DFT results

| Compound | Space group | Case | Theory | Remark | Result |
|---|---|---|---|---|---|
| hydroxylated α-Al₂O₃(0001) termination with 15.3 μ-OH/nm² | - | C atom (in a molecule with no bond to the surface; bonded to 3 H and O) of intact adsorbed SiMe3(OMe), coverage 0.73 × 10¹⁴ cm⁻² | r²SCAN ΔSCF on r²SCAN+rVV10 geometries | its lab check passed, but had no case like this | binding energy Eb of the carbon 1s level with respect to the vacuum level of the surface without adsorbates (calibrated to one measured line) 291.17 eV |
| gas-phase ion-pair formation e⁻ + GeCl(NMe2)2 → GeCl(NMe2)⁻ + NMe2⁺ (rearranged) + e⁻ | - | - | r²SCAN-D4//ωB97X-D3(BJ) | not checked against measurements | thermochemical reaction threshold ΔE(0 K) 6.28 eV |
| ordered Hf₀.₅Zr₀.₅O₂ | Cmmm | K at the Hf position | r²SCAN with HSE06 band edges + a polaron self-interaction correction | such peaks were too low in GaN | emission peak energy for radiative electron capture in charge state -2 2.73 eV |
| amorphous Ga-Zn oxide (Ga:Zn = 2:1) | - | Zn atom (neighbours O at 1.89, 1.91 and 1.92 Å; nearest metal Zn at 3.05 Å; 2.2 Å from the defect) at an O vacancy (charge +2; the missing O was bonded to 2 Ga and 1 Zn; nearest metals Zn at 2.2 Å, Ga at 2.7 Å, Ga at 3.3 Å, Ga at 3.5 Å and Zn at 3.5 Å) | r²SCAN ΔSCF | not checked against measurements; a learned potential made the glass; without the cell's charged background, about 0.2 eV higher per unit of positive charge | Zn 2p core-level binding energy shift relative to the Zn average in the defect-free film 0.25 eV |
| SiON wet-etch step in which H₂PO₄⁻ cleaves the Si-O bond of the model cluster Si(NH₂)(OH)₂-OSiH₃ in water | - | 3 additional explicit waters, etchant concentration 1 mol/L, associative mechanism, alternative to the lowest-energy path located | r²SCAN-D4/SMD//B3LYP-D4 | this method missed its lab check | effective activation Gibbs energy at 25 °C (maximum rise above the lowest preceding minimum, reactants included) 76.4 kJ/mol |
| amorphous indium gallium zinc oxide with an atomic ratio of In:Ga:Zn = 5:1:6 | - | O atom (bonded to 3 In and 1 Zn; 3.84 Å from the defect) at an O vacancy with one H 3.3 Å away (charge -1; as H on metal; the missing O was bonded to 2 In and 2 Zn; the metals nearest to the vacant site are In at 1.6 Å, Zn at 1.8 Å, Zn at 2.0 Å, Zn at 2.3 Å and Zn at 3.6 Å) | HSE06 on r²SCAN geometries | such values missed their lab check; a learned potential made the glass; it may ionize in a larger cell; metals trap two of the electrons, and in HSE06 such forms are almost never as stable as charge +1 | ¹⁷O quadrupole coupling constant (C_Q) 2.20 MHz |
| 1T-PtS₂ (monolayer, free-standing), defect: In adatom | - | - | r²SCAN+rVV10 | such values missed their lab check | (+1/0) donor level above the valence band 1.45 eV; (+1/0) donor level below the conduction band 0.61 eV; ε(+1/0) − E_vac -5.23 eV |
| hydroxylated anatase-phase TiO₂ (001), terminal OH site density 4.7 per nm² | - | reaction O-H* + O-Ti(OH)3* → (O)2Ti(OH)2* + H2O (condensation; following O-H* + TiCl4 → O-TiCl3* + HCl and then O-TiCl3* + H2O → O-TiCl2(OH)* + HCl and then O-TiCl2(OH)* + H2O → O-TiCl(OH)2* + HCl and then O-TiCl(OH)2* + H2O → O-Ti(OH)3* + HCl; the grafted Ti is bonded to two O of the surface), 1.28 nm² slab cell | transition-state theory on rev-vdW-DF2//r²SCAN+rVV10 | not checked against measurements; the products lie above the transition state | log10 of the rate constant in s⁻¹ at 100 °C 8.2; log10 of the rate constant in s⁻¹ at 200 °C 9.1; log10 of the rate constant in s⁻¹ at 300 °C 9.6; log10 of the rate constant in s⁻¹ at 400 °C 10.0 |